First-principles data

Q: What does PBE+D3(BJ) give for a selenium atom occupying a sulfur lattice site (site 3 of 4) in NbW$_{3}$S$_{8}$ (space group P$\bar{6}$m2) (1 in 24)?
A: The substitution energy E$_{sub}$ is 0.57 eV.

Q: What does revTPSS give for a germanium atom occupying a silicon lattice site in NaAlSi (space group P4/nmm) (1 in 8) (remark: doubtful: it includes the strain energy of another functional's geometry)?
A: The substitution energy E$_{sub}$ is -0.30 eV.

Q: What does PET-OMAD-S (machine-learned potential) give for a tantalum atom occupying a niobium lattice site in Zr$_{2}$NbC$_{2}$N (space group P$\bar{3}$m1) (1 in 4)?
A: The substitution energy E$_{sub}$ is -0.20 eV.

Task: estimate the PET-OMat-S (machine-learned potential) result for Cd substituting for In (site 1 of 2) in GaInAs2 (space group P3m1) (1 in 8).
Answer: substitution energy E$_{sub}$ 0.55 eV

Q: What does r²SCAN give for a carbon atom occupying an arsenic lattice site (site 2 of 2) in ordered NbAs$_{0.75}$P$_{0.25}$ (space group C2) (1 in 12) (remark: doubtful)?
A: The substitution energy E$_{sub}$ is 2.12 eV.

Q: What does PET-OMat-S (machine-learned potential) give for an indium atom occupying an aluminum lattice site (site 4 of 4) in ordered Mg$_{0.5}$Zn$_{0.5}$Al$_{2}$O$_{4}$ (space group P1) (1 in 8)?
A: The substitution energy E$_{sub}$ is 3.12 eV.

Task: estimate the r2SCAN+rVV10 result for Bi substituting for Si in SiC (space group I-4m2) (under +0.5% of biaxial strain in the (001) plane, 1 in 16) (remark: doubtful: it includes the strain energy of another functional's geometry).
Answer: substitution energy E$_{sub}$ 6.21 eV

Q: What does PET-MAD-S 1.6 (machine-learned potential) give for Ga substituting for Sn in InSnO3Br (space group Pmmm) (1 in 4)?
A: The substitution energy E$_{sub}$ is 1.90 eV.